Computed values

- cesium rubidium palladium hydride CsRbPdH2 [Cmcm, orthorhombic]: DFT (PBEsol) formation enthalpy -0.23 eV atom⁻¹
- rubidium sodium molybdenum oxide Rb3NaMo2O8 [P-3m1, trigonal], substitutional tantalum impurity at the molybdenum site, 1 of 6 replaced: HSE06 hybrid DFT (remark: doubtful: it includes the strain energy of another functional's geometry) energy of substitution 0.88 eV
- magnesium lead sulfide MgPb2S3 [Immm, orthorhombic], (100) face, t_film = 7.9 Å: r2SCAN+rVV10 valence band maximum below the vacuum level 4.75 eV
- MnNiSe2 [P-3m1], (10-10) surface, 9.4 Å film: r2SCAN+rVV10 work function 5.39 eV
- Ba6O5F [C2/m, monoclinic]: r2SCAN meta-GGA cell length a 6.783 Å, b lattice parameter 11.75 Å, cell parameter along the c axis 6.781 Å
- TeSe2, substitutional tantalum impurity at the tellurium site in a sheet, 1 of 16 replaced: AM05 (remark: doubtful) work function 4.80 eV
- delafossite PtCoO2, substitutional silver impurity at the platinum site, dopant: Ag, 25%: BEEF-vdW N(E) within ~0.4 eV of E_F 0.329 states/eV per atom
- zirconium tantalum telluride Zr3TaTe8 [R-3m, rhombohedral], nanosheet, 1-layer-thick film: optPBE-vdW (remark: doubtful) N(E) within ~0.2 eV of E_F 0.381 states/eV per atom